Simulation summary

| Crystal | Space group | Case | Method | Result |
|---|---|---|---|---|
| Cu6Pd2BiSb | P-6m2 | at the lattice parameters of Cu6In2BiSb | r2SCAN | nearest-neighbor distance averaged over all atoms 2.541 Å; mean Pd-site bond distance (CN = 8) 2.792 Å |
| strontium hexaboride | Pm-3m | -2.25% [110] uniaxial strain, lateral dimensions fixed | r2SCAN | nearest-neighbor distance averaged over all atoms 1.877 Å; minimum first-shell distance around B 1.678 Å; longest B bond length in the first coordination shell 1.751 Å |
| Ag3PS4 | Pmn21 | +6.75% shear strain between [001] and [010] | HSE06 | nearest-neighbor distance averaged over all atoms 2.234 Å; minimum first-shell distance around P 2.040 Å; longest P bond length in the first coordination shell 2.057 Å |
| BaCu2O2 | I4_1/amd | under biaxial strain of +3% in the (110) plane, other dimensions fixed | HSE06 | nearest-neighbor distance averaged over all atoms 2.034 Å; minimum first-shell distance around O 1.857 Å; longest O bond length in the first coordination shell 1.857 Å |
| LaLuSc2Se6 | P3m1 | -4.5% [1-100] uniaxial strain, lateral dimensions fixed | PBEsol | nearest-neighbor distance averaged over all atoms 2.720 Å; minimum first-shell distance around La 2.818 Å; longest La bond length in the first coordination shell 3.346 Å |
| Ga4AlN2P3 | R3m | on the lattice of Ga4AlN2As3 | r2SCAN | nearest-neighbor distance averaged over all atoms 2.176 Å; mean P-site bond distance (CN = 4) 2.343 Å |
| Sr2LuBiO6 | C2/m | under biaxial strain of +1.6% in the (010) plane, other dimensions fixed | HSE06 | nearest-neighbor distance averaged over all atoms 2.205 Å; minimum first-shell distance around Lu 2.213 Å; longest Lu bond length in the first coordination shell 2.251 Å |
| CaIn2Te4 | I422 | under biaxial strain of -4.5% in the (001) plane, other dimensions fixed | HSE06 | nearest-neighbor distance averaged over all atoms 2.870 Å; minimum first-shell distance around In 2.790 Å; longest In bond length in the first coordination shell 2.790 Å |
| Y6O6TeS2 | P-31m | at the lattice parameters of Sm6O6TeS2 | PBEsol | nearest-neighbor distance averaged over all atoms 2.408 Å; mean Y-site bond distance (CN = 4) 2.301 Å |
| Pd3NiSn2Sb6 | R-3 | +1.5% biaxial strain in the (10-10) plane, other dimensions held | r2SCAN | nearest-neighbor distance averaged over all atoms 2.657 Å; minimum first-shell distance around Sn 2.696 Å; longest Sn bond length in the first coordination shell 2.912 Å |
| PtCo5Al6 | Cmmm | on the lattice of PtRu5Al6 | r2SCAN | nearest-neighbor distance averaged over all atoms 2.543 Å; mean Co-site bond distance (CN = 8) 2.576 Å |
| Zr3Se | Cmcm | +4.5% uniaxial strain along [010], other dimensions held | r2SCAN | nearest-neighbor distance averaged over all atoms 2.821 Å; minimum first-shell distance around Se 2.781 Å; longest Se bond length in the first coordination shell 3.100 Å |
| cobalt chloride | - | two-dimensional (2D) nanosheet | PBEsol | nearest-neighbor distance averaged over all atoms 2.387 Å; thickness between the outermost atoms 2.680 Å; length of lattice vector a 3.421 Å; mean Co-site bond distance (CN = 4) 2.387 Å |
| B-tantalum pentoxide | - | +2.25% [100] uniaxial strain, lateral dimensions fixed | HSE06 | nearest-neighbor distance averaged over all atoms 1.899 Å; minimum first-shell distance around Ta 1.841 Å; longest Ta bond length in the first coordination shell 2.170 Å |
| Ba3Ag3AuIn2 | Cm | under biaxial strain of +1% in the (100) plane, other dimensions fixed | r2SCAN | nearest-neighbor distance averaged over all atoms 3.056 Å; minimum first-shell distance around Ag 2.832 Å; longest Ag bond length in the first coordination shell 3.630 Å |
| wadsleyite-type zinc silicate | - | under biaxial strain of +3% in the (001) plane, other dimensions fixed | HSE06 | nearest-neighbor distance averaged over all atoms 1.815 Å; minimum first-shell distance around Si 1.651 Å; longest Si bond length in the first coordination shell 1.722 Å |
| Pt5NiPd4 | P4/mmm | on the lattice of Pt5NiCu4 | PBEsol | nearest-neighbor distance averaged over all atoms 2.605 Å; mean Pd-site bond distance (CN = 12) 2.678 Å |
| NaGeBiTe3 | P3m1 | +2% uniaxial strain along [0001], other dimensions held | HSE06 | nearest-neighbor distance averaged over all atoms 3.079 Å; minimum first-shell distance around Ge 2.904 Å; longest Ge bond length in the first coordination shell 3.223 Å |
| NbAg2 | Immm | at the lattice parameters of NbPt2 | r2SCAN | nearest-neighbor distance averaged over all atoms 2.801 Å; mean Ag-site bond distance (CN = 12) 2.817 Å |
| In3AlSb4 | P2/m | [100]–[010] shear strain: +3.6% | PBEsol | nearest-neighbor distance averaged over all atoms 2.902 Å; minimum first-shell distance around Al 2.851 Å; longest Al bond length in the first coordination shell 2.890 Å |
| CsSbTe2 | R3m | +1.2% shear strain between [0001] and [11-20] | HSE06 | nearest-neighbor distance averaged over all atoms 3.262 Å; minimum first-shell distance around Te 3.086 Å; longest Te bond length in the first coordination shell 3.097 Å |
| TiZr3O8 | P-4m2 | at the lattice parameters of HfZr3O8 | PBEsol | nearest-neighbor distance averaged over all atoms 2.041 Å; mean Ti-site bond distance (CN = 4) 1.999 Å |
| Ti9O17 | P-1 | +2% biaxial strain in the (010) plane, other dimensions held | r2SCAN | nearest-neighbor distance averaged over all atoms 1.911 Å; minimum first-shell distance around O 1.840 Å; longest O bond length in the first coordination shell 2.205 Å |
| Zr2RuGe2 | P4/mbm | +1% [110] uniaxial strain, lateral dimensions fixed | r2SCAN | nearest-neighbor distance averaged over all atoms 2.598 Å; minimum first-shell distance around Zr 2.712 Å; longest Zr bond length in the first coordination shell 3.412 Å |
| Au2Te2Se | C2/m | - | r2SCAN | nearest-neighbor distance averaged over all atoms 2.797 Å; length of lattice vector a 7.077 Å; unit cell dimension b 4.076 Å; β (conventional cell) 105.8 °; mean Au-site bond distance (CN = 6) 2.806 Å |
| Rh3Co4Ni | Pm | [100]–[010] shear strain: +4.5% | PBEsol | nearest-neighbor distance averaged over all atoms 2.445 Å; minimum first-shell distance around Rh 2.487 Å; longest Rh bond length in the first coordination shell 2.645 Å |
| inverse perovskite Ba3GeO | Pnma | [001]–[100] shear strain: +2.4% | r2SCAN | nearest-neighbor distance averaged over all atoms 2.852 Å; minimum first-shell distance around O 2.714 Å; longest O bond length in the first coordination shell 2.775 Å |
| 4H-silicon carbide | P6_3mc | [1-100]–[0001] shear strain: +2.4% | HSE06 | nearest-neighbor distance averaged over all atoms 1.874 Å; minimum first-shell distance around C 1.872 Å; longest C bond length in the first coordination shell 1.891 Å |
| AgHoO2 | R-3m | on the lattice of NaHoO2 | PBEsol | nearest-neighbor distance averaged over all atoms 2.319 Å; mean Ag-site bond distance (CN = 6) 2.539 Å |
| Ga5Al3Te3Se5 | P3m1 | +3.6% shear strain between [11-20] and [1-100] | r2SCAN+D3(BJ) | nearest-neighbor distance averaged over all atoms 2.487 Å; minimum first-shell distance around Ga 2.414 Å; longest Ga bond length in the first coordination shell 2.620 Å |
| Sn2VMo2Se10 | P-3m1 | at the lattice parameters of Sn2VMo2S10 | rVV10 | nearest-neighbor distance averaged over all atoms 2.597 Å; mean Se-site bond distance (CN = 3) 2.598 Å |
| Ca2MnS3 | P-3m1 | at the lattice parameters of Ca2MgS3 | PBEsol | nearest-neighbor distance averaged over all atoms 2.713 Å; mean Mn-site bond distance (CN = 6) 2.629 Å |